Calculated properties

| compound | symmetry | case | functional | remark | result |
|---|---|---|---|---|---|
| CePd₂Si₂ | - | (100)-oriented slab, thickness ≈ 8 Å, Sr substituted for the outermost Ce | DFT (PBEsol) | - | mean distance to the nearest neighbour 2.528 Å; height between the outermost atoms 6.550 Å; distance from a replaced site to the nearest atom of the rest of the film 3.287 Å |
| ZrV₂Ru₃(110) | #123 | thickness t = 4.2 Å | DFT (PBEsol) | - | work function 4.38 eV |
| Co₆PdNi(112̄0) | #156 | thickness t = 3.8 Å | DFT (r2SCAN) | - | surface energy 2.30 J/m² |
| WMo3N2 | P-4m2 | - | hybrid DFT (HSE06) | - | density of states within about 0.4 eV of the Fermi level 0.510 states/eV per atom |
| HfNi2Si2 | I4/mmm | - | r²SCAN-L | - | density of states within about 0.4 eV of the Fermi level 0.551 states/eV per atom |
| UFe₃B₂ | #191 | neutral iron vacancy, simulation box of 36 atoms | DFT (PBEsol) | - | mean outward shift of the defect site's first shell of neighbours -0.181 Å; largest shift of a host atom 0.228 Å |
| V₂MoCr(110) | #225 | thickness t = 10.5 Å | DFT (r2SCAN) | - | density of states within about 0.2 eV of the Fermi level 0.982 states/eV per atom |
| BaPt₂As₂(100) | #139 | thickness t = 8.9 Å | hybrid DFT (HSE06) | doubtful | density of states within about 0.2 eV of the Fermi level 0.208 states/eV per atom |
| CaAs₂ | #62 | substitutional germanium on the arsenic site (7-fold site), substituted fraction x = 1/16 | DFT (LDA) | doubtful | net spin moment of the cell 0.243 μB; largest spin moment on one atom 0.026 μB |
| Zr4AuGa | P4/mcc | neutral Au-on-Zr antisite, 24-atom cell | OFR2 | - | density of states within about 0.4 eV of the Fermi level 1.043 states/eV per atom |
| CrMn₂SbO₆ | #14 | neutral manganese vacancy, simulation box of 40 atoms | HISS | not the ground state; doubtful | theoretical widest gap near the Fermi level 2.265 eV |
| Rh2WO6 | P42/mnm | (001) surface, 13.5 Å film | rMS-RPBEl | - | electron affinity 3.85 eV |
| Mg₂Zn₂Al | #127 | - | DFT (PBEsol) | - | lowest optical phonon at the zone centre (negative if imaginary) 81.44 cm⁻¹ |
| BaLaPd₂Sb₂(112̄0) | #164 | thickness t = 9.1 Å | hybrid DFT (HSE06) | - | work function 3.59 eV |
| Sc₂Pd₅Al | #55 | substitutional lanthanum on the scandium site, substituted fraction x = 1/8 | DFT (r2SCAN) | - | lattice constant a 5.631 Å; lattice constant b 11.09 Å; lattice constant c 4.147 Å; mean distance from the doped site to its 12 nearest neighbours 2.965 Å; change in volume per atom 2.709 % |
| Zr₅Si₄ | #193 | substitutional indium on the silicon site (13-fold site), substituted fraction x = 1/16 | DFT (r2SCAN) | - | density of states within about 0.4 eV of the Fermi level 0.531 states/eV per atom |
| Nb₅MoSn₂ | #115 | - | DFT (r2SCAN) | - | density of states within about 0.4 eV of the Fermi level 0.947 states/eV per atom |
| MgCdTe₂ | #122 | - | DFT (r2SCAN) | - | bulk modulus 39 GPa |
| CaMoO4 | I41/amd | neutral Mo vacancy, 48-atom cell, from the pure elements | DFT (PBEsol) | - | formation energy 16.22 eV |
| Ga₆As₅Sb | #6 | neutral copper at an interstitial site, 48-atom host supercell, chemical potentials taken from the elemental phases | DFT (LDA) | doubtful: it includes the strain energy of another functional's geometry | formation energy 1.82 eV |
| Sc₉Bi₃C₂N | #164 | - | PET-OMat-S (machine-learned potential) | - | formation energy -0.78 eV per atom |
| CdHgSSe | #156 | - | DFT (PBEsol) | - | volume 26.9 Å³ per atom |
| NiAs-type niobium monosulfide(112̄0) | #194 | thickness t = 8.1 Å | DFT (PBEsol) | - | density of states within about 0.2 eV of the Fermi level 0.807 states/eV per atom |
| TaMoS₄ | #160 | neutral sulfur vacancy (site 4 of 4), simulation box of 24 atoms | r²SCAN+D3(BJ) | - | density of states within about 0.4 eV of the Fermi level 0.423 states/eV per atom |
| GaAl₆P₃As₄ | #2 | neutral arsenic vacancy (next to 4 Al and 2 Ga), simulation box of 28 atoms | DFT (r2SCAN) | - | density of states within about 0.4 eV of the Fermi level 0.195 states/eV per atom |
| YAsTe | #129 | - | AM05 | - | density of states within about 0.4 eV of the Fermi level 0.338 states/eV per atom |
| Sr₂AuBi | #123 | neutral gold self-interstitial, 32-atom host supercell, chemical potentials taken from the elemental phases | DFT (r2SCAN) | - | formation energy -0.43 eV |
| Rb₄NiO₄(010) | #12 | thickness t = 12.7 Å | hybrid DFT (HSE06) | - | theoretical band gap 0.78 eV |
| PH₄I | #129 | 2D sheet, thickness of 2 layers | vdW-DF-C09 | - | electron affinity 3.08 eV |
| CsC(010) | #62 | thickness t = 7.4 Å | DFT (PBEsol) | doubtful: the cells may differ in a second way, such as a distortion that only some of them made, so their differences needn't come from the stated change | ionization energy 2.84 eV |
| Nb2MoNi | P4/mmm | - | DFT (PBEsol) | - | volume 15.2 Å³ per atom |
| Sc₆Bi₃Te₂S | #12 | - | DFT (r2SCAN) | - | bulk modulus 68 GPa |